DFT results

clean (100) surface of TiN, surface Ti atom (bonded to 5 N, and to F of the adsorbate; level with the adsorbate-free surface's top heavy atom; one of 4 alike) beside the adsorbed product of the step MoF6 → MoF5* + F*, θ = 0.86 nm⁻² / r²SCAN ΔSCF on r²SCAN+rVV10 geometries (remark: its lab check passed, but had no case like this; the program warned about the relaxation's electronic state; may be in another magnetic state; its calibration, in a metal, may not carry over; the product may have lower forms; may include a change of magnetic state) / binding energy Eb of the titanium 2p3/2 level with respect to the Fermi energy after calibration to one experimental line: 453.75 eV
clean C54-TiSi2(001) slab, surface Ti atom (bonded to 8 Si, and to 5 C of the adsorbate; 0.5 Å above the adsorbate-free surface's top heavy atom) beside reacted Pt(MeCp)Me3 (split into C3H9Pt (on Si and Ti) and C6H7 (on Ti)), θ = 0.64 nm⁻² / RPBE ΔSCF on r²SCAN+rVV10 geometries (remark: its lab check passed, but had no case like this; the thin slab distorts; the surface is metastable, as it has a lower form; its calibration, in a metal, may not carry over; other products may be lower) / binding energy Eb of the titanium 2p3/2 level with respect to the Fermi energy after calibration to one experimental line: 454.25 eV